{"formula": "TiMoSi₄ (titanium molybdenum silicide)", "sg": "#22", "case": "(110) surface plane, 6.1 Å film", "xc": "PBE", "surface energy [J/m2]": 2.31}
{"formula": "Cd₃SSe₂", "sg": "#119", "case": "(100) surface plane, 8.6 Å film", "xc": "revPBE", "remark": "doubtful: it includes the strain energy of another functional's geometry", "surface energy [J/m2]": 0.27}
{"formula": "tantalum monophosphide", "sg": "#109", "case": "(110) surface plane, 8.3 Å film", "xc": "PBEsol", "remark": "doubtful: it includes the strain energy of another functional's geometry", "surface energy [J/m2]": 2.61}
{"formula": "D019 YAl3", "sg": "P63/mmc", "case": "(0001) surface, 6.8 Å film", "xc": "PET-MAD-S 1.6 (machine-learned potential)", "surface energy [J/m2]": 1.24}
{"formula": "Nb2WMo2", "sg": "C2/m", "case": "(110) surface, 8.5 Å film", "xc": "PET-MAD-S 1.6 (machine-learned potential)", "surface energy [J/m2]": 2.98}
{"formula": "Ta₂WMoN₄ (tantalum tungsten molybdenum nitride)", "sg": "#8", "case": "(010) surface plane, 4.6 Å film", "xc": "BLYP", "remark": "doubtful: it includes the strain energy of another functional's geometry", "surface energy [J/m2]": 0.87}
{"formula": "Mn3Ir", "sg": "P63/mmc", "case": "(0001) surface, 4.0 Å film", "xc": "PBEsol", "remark": "doubtful", "surface energy [J/m2]": 2.94}
{"formula": "rutile CrO2", "sg": "P42/mnm", "case": "(100) surface, 11.1 Å film", "xc": "PET-OMat-S (machine-learned potential)", "surface energy [J/m2]": 1.21}
{"formula": "GeSiN₂O", "sg": "#4", "case": "(100) surface plane, 19.2 Å film", "xc": "PBE", "remark": "doubtful: it includes the strain energy of another functional's geometry", "surface energy [J/m2]": 1.62}
{"formula": "HfTiSi (hafnium titanium silicide)", "sg": "#63", "case": "(001) surface plane, 8.6 Å film", "xc": "PBE", "remark": "doubtful: it includes the strain energy of another functional's geometry", "surface energy [J/m2]": 1.51}
{"formula": "cadmium indium selenide", "sg": "#121", "case": "(101) surface plane, 10.6 Å film", "xc": "PBE", "surface energy [J/m2]": 0.39}
{"formula": "Sr", "sg": "Im-3m", "case": "(001) surface, 21.0 Å film", "xc": "PET-OMat-S (machine-learned potential)", "surface energy [J/m2]": 0.29}
{"formula": "In₂Ga₂AlP₅ (indium gallium aluminum phosphide)", "sg": "#44", "case": "(010) surface plane, 6.0 Å film", "xc": "PBEsol", "surface energy [J/m2]": 0.87}
{"formula": "TiNbAlC (titanium niobium aluminum carbide)", "sg": "#187", "case": "(11-20) surface plane, 4.6 Å film", "xc": "r²SCAN", "surface energy [J/m2]": 2.64}
{"formula": "TiAl4", "sg": "Immm", "case": "(001) surface, 7.0 Å film", "xc": "PBE", "surface energy [J/m2]": 1.33}
{"formula": "TiCuAl2", "sg": "Pmn21", "case": "(100) surface, 8.2 Å film", "xc": "PBE", "remark": "doubtful: it includes the strain energy of another functional's geometry", "surface energy [J/m2]": 1.51}
{"formula": "platinum(IV) fluoride", "sg": "#43", "case": "(010) surface plane, 9.6 Å film", "xc": "WC", "remark": "doubtful: it includes the strain energy of another functional's geometry", "surface energy [J/m2]": 0.87}
{"formula": "GaInAsSb", "sg": "#156", "case": "(11-20) surface plane, 4.4 Å film", "xc": "PET-OMAD-S (machine-learned potential)", "surface energy [J/m2]": 0.34}
{"formula": "BiSi₂TaO₈", "sg": "#119", "case": "(100) surface plane, 6.9 Å film", "xc": "PBE", "surface energy [J/m2]": 0.46}
{"formula": "CuBaSbF", "sg": "#129", "case": "(100) surface plane, 6.8 Å film", "xc": "PBE", "surface energy [J/m2]": 0.53}
{"formula": "Ge2STe", "sg": "Cm", "case": "(010) surface, 4.0 Å film", "xc": "PET-OMat-S (machine-learned potential)", "surface energy [J/m2]": 0.18}
{"formula": "ordered Zr₀.₅Ti₀.₅N", "sg": "#187", "case": "(11-20) surface plane, 6.2 Å film", "xc": "PBEsol", "surface energy [J/m2]": 2.86}
{"formula": "GaAl₂Sb₃ (gallium aluminum antimonide)", "sg": "#44", "case": "(010) surface plane, 13.2 Å film", "xc": "PBE", "surface energy [J/m2]": 0.56}
{"formula": "GeSi₂N₄", "sg": "#11", "case": "(010) surface plane, 5.9 Å film", "xc": "PBE+D3(BJ)", "remark": "doubtful: it includes the strain energy of another functional's geometry", "surface energy [J/m2]": 2.70}